{"compound": "A-gadolinium(III) oxide", "system": "+1.6% isotropic strain within the (11-20) plane", "method": "HSE06+BSE", "remark": "doubtful: the k-points may have missed a band edge, or a crossing of bands", "energy of the lowest optically active exciton [eV]": 5.300}
{"compound": "C7H5P", "space_group": "No. 7", "method": "HSE06+BSE", "energy of the lowest optically active exciton [eV]": 2.822}
{"compound": "zircon-type hafnium orthosilicate", "system": "-1% [001] uniaxial strain", "method": "HSE06+BSE", "energy of the lowest optically active exciton [eV]": 6.592, "index of refraction at 589 nm (excitons included)": 2.015}
{"compound": "SiC2N4", "space_group": "No. 224", "system": "+3.6% isotropic strain within the (111) plane", "method": "G0W0+BSE", "remark": "doubtful: the result may have an error that comes from the set-up or the analysis", "energy of the lowest optically active exciton [eV]": 5.464, "strong-absorption onset (α = 10 μm⁻¹) [eV]": 5.397, "reflectance (589 nm) [%]": 5.863, "real part of the complex refractive index at 589 nm": 1.639}
{"compound": "SbNO", "space_group": "No. 24", "system": "-4.5% [001] uniaxial strain", "method": "HSE06+BSE", "energy of the lowest optically active exciton [eV]": 2.322}
{"compound": "tellurium(IV) oxide", "space_group": "No. 15", "system": "strained +3% in shear between [100] and [010]", "measured": "unstrained TeO2 (P41212): refractive index 2.35", "method": "HSE06+BSE", "energy of the lowest optically active exciton [eV]": 4.157, "index of refraction at 589 nm (excitons included)": 2.235}
{"compound": "delafossite CuAlO2", "space_group": "R-3m", "method": "HSE06+BSE", "energy of the lowest optically active exciton [eV]": 3.591, "index of refraction at 589 nm (excitons included)": 2.460}
{"compound": "R-12", "space_group": "No. 43", "system": "1 GPa", "method": "HSE06+BSE", "remark": "doubtful: the result may have an error that comes from the set-up or the analysis", "energy of the lowest optically active exciton [eV]": 4.886}